Computed values

formula  symmetry  system  method  remark  result
CoSi₂ (cobalt disilicide)  Fm-3m  vacancy-mediated migration of Y, on Co's site, paired with a vacancy of Co  r2SCAN  in the lowest pair an atom of Si has filled the Co vacancy and left its own site empty  Bader charge of Y (in the lowest state) 1.53 e; magnetic moment of Y (in the lowest state) 0 μB; relaxation volume (in the lowest state) 17.6 Å³; shortest Y-Co distance (in the lowest state) 2.65 Å; shortest Y-Si distance (in the lowest state) 2.65 Å
clean bixbyite Y₂O₃(111) surface  -  surface Y atom (bonded to 5 O, and to F of the adsorbate; 1.2 Å below the adsorbate-free surface's top heavy atom) beside reacted hexafluoroacetylacetone (enol) (split into C5HF6O2 (on Y) and H (on O)), coverage 0.52 per nm²  r²SCAN on r²SCAN+rVV10 geometries  other products may be lower  Bader charge of Y (ground state) 2.18 e; Bader charge of Y (with the core hole, counting its charge) 2.49 e
hexagonal lanthanum oxide  -  Al incorporated on the La sublattice paired with Y incorporated on the La sublattice (Al_{La}–Y_{La}), charge 0, atom: Y with 7 O at 2.20 to 2.77 Å and 1 Al at 3.22 Å, part of the defect  r2SCAN  -  Bader charge of Y (ground state) 2.19 e
ZrSi₂ (zirconium disilicide)  Cmcm  vacancy-mediated migration of Y, on Zr's site, paired with a vacancy of Zr, axes c < a < b  r2SCAN  -  Bader charge of Y (at the transition state) 1.61 e; magnetic moment of Y (at the transition state) 0 μB; relaxation volume (at the transition state) 14.8 Å³; shortest Y-Si distance (at the transition state) 2.75 Å; shortest Y-Zr distance (at the transition state) 3.36 Å
an extra Y atom in amorphous Ni50Zr50  -  relaxed from the largest voids, mean over sites  r2SCAN  a learned potential made the glass  Bader charge of Y (at the easiest hop's saddle) 1.33 e; Bader volume of Y (at the easiest hop's saddle) 15.9 Å³; magnetic moment of Y (at the easiest hop's saddle) 0 μB; distance from Y to its nearest atom (at the easiest hop's saddle) 2.58 Å